Calculated properties

Q: What does LAK on r2SCAN geometries give for a Ga atom (bonded to 5 O; 3.75 Å from the defect) at an O vacancy holding one H (charge +1; as H on metal; the missing O was bonded to 3 Ga; nearest metals Ga at 1.8 Å, Ga at 2.0 Å, Ga at 2.3 Å, Ga at 3.1 Å and Ga at 3.2 Å) in amorphous Ga2O3 (remark: such values missed their lab check; a learned potential made the glass; the sign means little, as η is near 1)?
A: The quadrupole coupling C_Q of ⁷¹Ga is 19.9 MHz.